Simulation summary

La solute atom at a CSL interface of Cu(111) and Ru(0001), lowest-energy site, 1 solute atom per 0.72 nm², 13:12 coincidence of surface unit cells, 16.1° in-plane rotation, Ru strained by -2.7% and -2.7%; r²SCAN (remark: an idealized interface, with no sites tried inside the Ru); shortest La-Ru distance from the solute 2.44 Å; shortest La-Cu distance from the solute 2.73 Å; Bader charge of the La solute 1.12 e; Voronoi volume of the La solute 15.3 Å³